DFT results

With phonons at Γ and the response to a field (r²SCAN+rVV10), we obtain for rhombohedral Cd2CuLuSe4 (space group R3m, No. 160) a static dielectric constant used in AMSET of 12.6 and an effective polar-mode energy Epo of 23 meV.
With phonons at Γ and the response to a field (r²SCAN), we obtain for hexagonal ScNaS2 (space group P63/mmc, No. 194) (temperature: 300, bands: hse06, carriers: holes, doping: 19) a static dielectric constant used in AMSET of 14.4 and an effective polar-mode energy Epo of 43 meV.
With phonons at Γ and the response to a field (PBEsol), we obtain for LiHoS2 (space group R-3m) (temperature: 300, carriers: holes, doping: 19) a static dielectric constant used in AMSET of 18.0 and an effective polar-mode energy Epo of 42 meV.
With phonons at Γ and the response to a field (r²SCAN), we obtain for olivine-type dicalcium germanate a static dielectric constant used in AMSET of 7.8 and an effective polar-mode energy Epo of 61 meV.